Computed values

vdW-DF-cx predicts that tetragonal YPd₂Si₂ [I4/mmm] has a mean density of states in a window of roughly ±0.2 eV centred on EF of 0.487 states/eV per atom.

LDA gives cubic Rb₂S (under an applied pressure of 8 GPa) a static dielectric constant of 5.1.